First-principles data

We ran r2SCAN+rVV10 on ClO3SbTe (Pnma, No. 62) and found that its net spin moment is 0.00 μB/atom.